DFT results

According to DFT (PBE), Li<sub>10</sub>Be<sub>2</sub>O<sub>7</sub> in No. 2 has a volumetric mass density of 2.09 g cm⁻³ and an E<sub>coh</sub> of 4.38 eV per atom.
According to r2SCAN meta-GGA, YTaN<sub>3</sub> in No. 55 has a volumetric mass density of 7.99 g cm⁻³, a ΔE vs. competing phases of 98 meV per atom and an E<sub>coh</sub> of 6.68 eV per atom.
At the r2SCAN+rVV10 level, Tl<sub>2</sub>InReO<sub>6</sub> in No. 225 shows a volumetric mass density of 9.97 g cm⁻³, a ΔE vs. competing phases of 78 meV per atom and an E<sub>coh</sub> of 4.75 eV per atom.
According to DFT (PBE), Cu4TiS4 in Cmc21 has a volumetric mass density of 4.32 g cm⁻³ and an E<sub>coh</sub> of 4.13 eV per atom.